substitutional Re on the Ni site in amorphous Ni$_{55}$W$_{45}$, average over sites | RPBE on r2SCAN geometries (remark: not checked against measurements; a learned potential made the glass) | substitutional formation energy referenced to bulk Re and bulk Ni 0.29 eV
substitutional Ti on the Ni site in amorphous Ni$_{55}$W$_{45}$, average over sites | RPBE on r2SCAN geometries (remark: not checked against measurements; a learned potential made the glass) | substitutional formation energy referenced to bulk Ti and bulk Ni -0.19 eV
Ag in place of one Ti atom 0.2 Å below the Si/Ti-terminated Ti5Si3(0001) surface | RPBE on rescaled rev-vdW-DF2 geometries (remark: the same calculation in rev-vdW-DF2 missed its lab check on pure metals) | substitutional energy of Ag at the Ti site (μ_Ag and μ_Ti from the pure solids) 0.58 eV
one H atom filling a single Si vacancy 3.4 Å beneath the Si/Ti-terminated (210) facet of TiSi, axes b < c < a, H sits at the side of the vacancy, whose formation is included | BEEF-vdW on rescaled rev-vdW-DF2 geometries (remark: the same calculation in rev-vdW-DF2 missed its lab check on pure metals) | defect formation energy of substitutional H at Si site, referenced to gaseous ½ H$_{2}$ and elemental solid Si 1.94 eV | energy of the impurity at this site relative to the same kind of site 5.0 Å deep (negative means more stable here) -0.06 eV